r2SCAN predicts that SrSnF₆ (#148) has a total magnetic moment per atom of 0.00 Bohr magnetons per atom.

r2SCAN gives CuSbTe (#1) a formation enthalpy of 0.02 eV per atom.

r2SCAN gives the (111) facet of PtAg₃ (#139) a surface energy γ of 1.22 J m-2.

HSE06 predicts that KYHf2Te2O12 (P-3) has a theoretical band-gap energy of 4.89 eV.

r2SCAN gives aragonite-type lanthanum orthoborate a compression modulus of 113 GPa.

Measurements on CoPt (tetragonal, P4/mmm) find a saturation moment per atom of 1.18 μB. r2SCAN predicts that Bh-ordered CoPt has a total magnetic moment per atom of 1.18 Bohr magnetons per atom.

r2SCAN gives ScInO (#166) a crystallographic density Dx of 5.51 g/cm³, a ΔE vs. competing phases of 102 meV per atom and an electronic DOS g(EF) of 0.44 per eV per atom.

r²SCAN+rVV10 gives Ca₃GeSe₂S₂ (#36) a compression modulus of 50 GPa.

r²SCAN+rVV10 predicts that the (133̄) facet of Mg₂CdTe₃ (#9) has a surface energy γ of 0.44 J m-2.

r2SCAN gives TiSbTe (#71) a crystallographic density Dx of 7.05 g/cm³, a ΔE vs. competing phases of 38 meV per atom, a cohesive energy of 3.75 eV per atom and an electronic DOS g(EF) of 0.15 per eV per atom.

r²SCAN+rVV10 predicts that CaMg₄Te₅ (#166) has a crystallographic density Dx of 4.74 g/cm³, a ΔE vs. competing phases of 39 meV per atom and a cohesive energy of 3.37 eV per atom.

HSE06 gives Zn9Se8Cl2 (Pm) a theoretical band-gap energy of 2.46 eV.

a learned potential, on a structure that the potential relaxed and DFT didn't gives TiOs3Si2 (P-3m1) an equilibrium volume V0 from ML force field relaxation only (no DFT relaxation) of 13.13 Å3/atom, an E_f (MLIP energy and geometry, not DFT-relaxed) of -0.494 eV per atom and a MLIP energy above competing phases (MLIP-relaxed structure, no DFT relaxation) of 21 meV per atom.

r²SCAN+rVV10 predicts that Be₃TeSe₂ (#36) has a highest hole effective mass in any crystal direction of 1.04 m_e, a splitting between the top two valence bands at the VBM of 0.04 eV, a minimum splitting between the top two valence bands near the VBM of 0.00 eV and a magnitude of the exchange splitting of the valence band edge of 0.00 eV.

When SnO (P4/nmm) is measured, the formation enthalpy is -280.3 kJ/mol (298 K). HSE06+D3 predicts that α-tin(II) oxide (#129) has a formation enthalpy of -1.29 eV per atom.

r2SCAN gives the (110) facet of Fe₃Co₂B₃ (#121) a surface energy γ of 2.62 J m-2.

r2SCAN predicts that the (110) facet of PdInSn (#216) has a surface energy γ of 0.80 J m-2.

LDA gives Mo₂RuB₂ (#127) a total magnetic moment per atom of 0.00 Bohr magnetons per atom.

In experiments on Zn2GeO4 (R-3), the density is 4.82 g/cm³ (hexagonal). r2SCAN gives Zn2GeO4 (R-3) a crystallographic density Dx of 4.78 g/cm³, a ΔE vs. competing phases of 8 meV per atom and a cohesive energy of 4.34 eV per atom.

r2SCAN gives SrMnO₄ (strontium manganate(VI)) (#14) (remark: the magnetic order is undecided) a maximum local magnetic moment of 0.77 μB, a net magnetization of 0.14 T, an abs(P(EF)) of 100 % and an energy advantage of parallel spin alignment over the best alternative arrangement of 2 meV per magnetic atom.

r2SCAN predicts that the (121) facet of InSe (indium(II) selenide) (#58) has a surface energy γ of 0.45 J m-2.

r2SCAN predicts that BaLa2Ac2Au4 (Immm) has a formation enthalpy of -0.76 eV per atom.

r2SCAN predicts that NaY₁₂Zr₂MoO₂₄ (#148) has a shear elastic modulus of 61 GPa and a Young's modulus E of 160 GPa.

r2SCAN gives PaMn₂ (#227) a cell volume per atom of 16.5 Å3/atom.

r2SCAN predicts that CuReO₄ (copper(I) perrhenate) (#152) has a cell volume per atom of 16.7 Å3/atom.

r2SCAN predicts that Th2Fe2I (P63/mmc) (face: (0 0 1)) has a {0001} Wulff area fraction of 57 %.

PBEsol gives CaYNiGa₃ (#115) a theoretical band-gap energy of 0.00 eV.

the study of a defect (r²SCAN, against HSE06's band edges) gives the Clᵢ defect in norbergite-type Al₃BO₆ an E_form (mid-gap Fermi level, growth conditions favoring the defect) of 8.29 eV and an interstitial incorporation energy of chlorine from its elemental phase, with the Fermi level at the centre of the band gap of 7.09 eV.

r2SCAN gives Er₃ZnN (#62) a formation enthalpy of -1.03 eV per atom.

r2SCAN gives Bi₂MgCdZnBr₁₂ (#149) a crystallographic density Dx of 4.79 g/cm³, a ΔE vs. competing phases of 29 meV per atom and a cohesive energy of 2.50 eV per atom.

HSE06 predicts that Cd₃GaS₄Cl (#82) has a theoretical minimum direct band gap of 2.32 eV.

r²SCAN+U gives Mg24Zn4PdV3O32 (I4/mmm) (remark: the magnetic order is undecided) a total magnetic moment per atom of 0.05 Bohr magnetons per atom.